When an In atom (bonded to 4 O; to 5 O without the defect; 3.24 Å from the defect) at an O vacancy holding two H (charge 0; as two H on metals; the missing O was bonded to 2 In and 2 Zn; nearest metals Zn at 1.8 Å, Zn at 2.0 Å, In at 2.2 Å, Ga at 3.4 Å and Ga at 3.5 Å) in a-InGaZnO4 (cooling rate 270 K/ps) is calculated with HSE06 on r²SCAN geometries (remark: such values missed their lab check, which had only other elements; a learned potential made the glass; includes a lasting rearrangement of the glass; the sign means little, as η is near 1), the ¹¹⁵In quadrupole coupling C_Q (eQV_zz/h) is -322 MHz.